DFT results

## hexagonal GdLa (No. 194), (202̄3) facet
DFT (r2SCAN) results
work function: 3.11 eV

## monoclinic Ti₃Sc₃N₅ (No. 14), (102) facet
DFT (r2SCAN) results
work function: 2.85 eV

## orthorhombic Ga₃Pt (No. 63), (150) facet
DFT (r2SCAN) results
work function: 4.35 eV

## orthorhombic Y₃Ge₅Br (No. 59), (001) facet
DFT (PBEsol) results
work function: 3.38 eV